Simulation summary

We ran ωB97X-D3(BJ) on the product complex for the gas-phase protonolysis reaction Ta(CH3O)3(OH)2 + H2O → Ta(CH3O)2(OH)3 + CH3OH (singlet spin state) and found that its H–O distance (bond formed in the reaction) is 0.97 Å and its MBO of the H–O bond that forms in the reaction is 0.92.
When the pre-reaction complex of the gas-phase protolysis Nb(CH3O)5 + HCOOH → Nb(CH3O)4(HCOO) + CH3OH (singlet spin state) is calculated with ωB97X-D3(BJ), the H–O distance (bond formed in the reaction) is 1.63 Å and the MBO of the H–O bond that forms in the reaction is 0.10.
When the product complex for the gas-phase protonolysis reaction HfH3(CH3O) + H2 → HfH4 + CH3OH (singlet spin state) is calculated with ωB97X-D3(BJ), the H–O distance (bond formed in the reaction) is 0.96 Å and the MBO of the H–O bond that forms in the reaction is 0.95.